Computed values

transition-state theory on rev-vdW-DF2//r2SCAN+rVV10 gives the reaction HfCp2Me2 → Hf(C5H5)2Me* + Me* (HfCp2Me2 = bis(cyclopentadienyl)dimethylhafnium) at a full inhibitor layer of butanethiol (bound by BuSH → C4H9S* + ½ H2; 6.1 per nm²), less one molecule per cell, on bare W(110) (1.48 nm² cell, gas at 10 Pa) (remark: not checked against measurements; from a constrained structure, not a true saddle; the final products' energy is unknown; the reference layer relaxed to a lower form; with estimated vibrations) a log10 of the net rate per site in s⁻¹ at 150 °C, ignoring competing reactions of -51.3, a log10 of the net rate per site in s⁻¹ at 250 °C, ignoring competing reactions of -42.2 and a log10 of the net rate per site in s⁻¹ at 350 °C, ignoring competing reactions of -36.1.
transition-state theory on rev-vdW-DF2//r2SCAN+rVV10 predicts that the reaction [C6H6O3P]* + Ru(tmm)(CO)3 → [C6H6O3P]Ru(tmm)(CO)2* + CO (Ru(tmm)(CO)3 = tricarbonyl(trimethylenemethane)ruthenium) at a full inhibitor layer of phenylphosphonic acid (bound by PhPO3H2 + OH* → PC6H6O3* + H2O; 3.4 per nm²) on amorphous SiO2 with 4.1 OH per nm² (1.45 nm² cell, gas at 10 Pa) (remark: not checked against measurements; an unconfirmed saddle; one patch of a glass that a learned potential made; the slab has a lower form; with estimated vibrations) has a log10 of the net rate per site in s⁻¹ at 150 °C, ignoring competing reactions of -18.8, a log10 of the net rate per site in s⁻¹ at 250 °C, ignoring competing reactions of -15.5 and a log10 of the net rate per site in s⁻¹ at 350 °C, ignoring competing reactions of -13.3.